short-circuited Ir(111)/wurtzite Zn0.67Mg0.33O(0001)/Ir(111) capacitor, 8 cation planes thick, ordered alloy with zigzag chains of the rarer cation, fcc Ir strained to fit the film, abrupt single-domain model, at the interface that the polarization points away from / r²SCAN+rVV10 (remark: not checked against measurements) / density of atomic contacts across the interface between film-side O and electrode-side Ir: 11.0 per nm² / min. contact length (film O to electrode Ir): 2.18 angstrom / average contact length d_avg from oxygen in the film to iridium in the electrode: 2.19 angstrom / density of atomic contacts across the interface between film-side Zn and electrode-side Ir: 3.7 per nm² / min. contact length (film Zn to electrode Ir): 2.63 angstrom / average contact length d_avg from zinc in the film to iridium in the electrode: 2.63 angstrom
shorted MIM structure with iridium-terminated IrAl(001) plates and a (001)-oriented P4mm BaTiO3 insulator, 17 cation planes thick, ending in TiO2, CsCl-type IrAl strained to fit the film, abrupt single-domain model, at the interface that the polarization points toward / r²SCAN+rVV10 (remark: not checked against measurements; the electrode is strained by up to 6.2%) / density of atomic contacts across the interface between film-side O and electrode-side Ir: 12.7 per nm² / min. contact length (film O to electrode Ir): 2.09 angstrom / average contact length d_avg from oxygen in the film to iridium in the electrode: 2.09 angstrom / density of atomic contacts across the interface between film-side Ti and electrode-side Ir: 25.4 per nm² / min. contact length (film Ti to electrode Ir): 2.79 angstrom / average contact length d_avg from titanium in the film to iridium in the electrode: 2.79 angstrom
a shorted capacitor of polar (Pca21) Hf0.5Zr0.5O2 (001) between Ir(001) electrodes, 8 cation planes thick, ordered alloy, fcc Ir strained to fit the film, abrupt single-domain model, polarization counted from cubic fluorite, at the interface that the polarization points toward / r²SCAN+rVV10 (remark: not checked against measurements; the electrode is strained by up to 7.4%; an electrode reconstructed) / density of atomic contacts across the interface between film-side O and electrode-side Ir: 7.6 per nm² / min. contact length (film O to electrode Ir): 2.06 angstrom / average contact length d_avg from oxygen in the film to iridium in the electrode: 2.07 angstrom / density of atomic contacts across the interface between film-side Zr and electrode-side Ir: 15.1 per nm² / min. contact length (film Zr to electrode Ir): 2.86 angstrom / average contact length d_avg from zirconium in the film to iridium in the electrode: 3.02 angstrom
shorted MIM structure with iridium-terminated IrAl(001) plates and a (001)-oriented P4mm KNbO3 insulator, 17 cation planes thick, ending in KO, CsCl-type IrAl strained to fit the film, abrupt single-domain model, at the interface that the polarization points away from / r²SCAN+rVV10 (remark: not checked against measurements; the electrode is strained by up to 6.1%) / density of atomic contacts across the interface between film-side O and electrode-side Ir: 6.3 per nm² / min. contact length (film O to electrode Ir): 2.00 angstrom / average contact length d_avg from oxygen in the film to iridium in the electrode: 2.00 angstrom / density of atomic contacts across the interface between film-side K and electrode-side Ir: 31.7 per nm² / min. contact length (film K to electrode Ir): 2.66 angstrom / average contact length d_avg from potassium in the film to iridium in the electrode: 3.49 angstrom
short-circuited SrIrO3/PbTiO3/SrIrO3 (001) capacitor with a tetragonal P4mm film and IrO2-terminated electrodes, 17 cation planes thick, ending in PbO, cubic perovskite SrIrO3 strained to fit the film, abrupt single-domain model, at the interface that the polarization points away from / r²SCAN+rVV10 (remark: not checked against measurements) / density of atomic contacts across the interface between film-side O and electrode-side Ir: 6.6 per nm² / min. contact length (film O to electrode Ir): 1.95 angstrom / average contact length d_avg from oxygen in the film to iridium in the electrode: 1.95 angstrom